Simulation summary

| crystal | space group | system | theory | remark | result |
|---|---|---|---|---|---|
| monoclinic magnesium cadmium zinc sulfide (Mg3CdZn2S6) | #8 | - | evGW@r2SCAN | - | computed lowest direct band-gap energy E_dir 4.480 eV |
| tetragonal Sc-Pd-Ag compound Sc4PdAg3 | #123 | - | GGA-PBEsol | - | bulk modulus 99 GPa |
| monoclinic CCl3F3Pb | #12 | - | rVV10 | without LO-TO splitting | maximum zone-center phonon frequency (no LO-TO splitting) 1113 cm^-1 |
| monoclinic SmHO2 | #11 | - | GGA-PBEsol | - | atomic volume 12 Å³ per atom |
| Co2Ni2Cu3 | Imm2 | -0.5% uniaxial strain along [001] | r2SCAN meta-GGA | - | density of states within about 0.2 eV of the Fermi energy 0.735 states/eV per atom; spin polarization near E_F -59.92 %; highest spin moment of any atom 2.002 Bohr magnetons; strain energy 0.191 meV atom⁻¹; applied uniaxial stress (σ > 0 for tension) -1.281 GPa |
| rhombohedral Ti-Ta-Co-Ir compound TiTaCo3Ir | #160 | - | r2SCAN+rVV10 | - | net magnetization 0.6 μB/atom |
| trigonal Hf3SeTe5 | #156 | - | HSE06+D3(BJ) | doubtful: it includes the strain energy of another functional's geometry | heat of formation -1.1 eV per atom |
| rhombohedral carbon dioxide | #167 | - | DFT-LDA | - | hole effective mass m_h* harmonically averaged over directions 5.053 mₑ |